First-principles data

optB88-vdW//rev-vdW-DF2 run on RuCl₄* on Al-precovered Ru(0001), 13.8 Al nm⁻², 1.02 nm² cell (remark: the same calculation in rev-vdW-DF2 missed its lab check on clean surfaces; it may split as it lands) finished: coverage-induced change in adsorption energy from the clean surface (positive if weaker) = 0.13 eV
r2SCAN+rVV10//rev-vdW-DF2 run on IrCp(CO)2 adsorbed on Ir(211) precovered with 7.7 CO per nm², 1.82 nm² cell (remark: the same calculation in rev-vdW-DF2 missed its lab check on clean surfaces; an adsorbate's ring lies on the surface, and has nearly left its metal; an adsorbed state may be short-lived; a pose with a barely broken bond is lower; it may split as it lands) finished: coverage-induced change in adsorption energy from the clean surface (positive if weaker) = 1.90 eV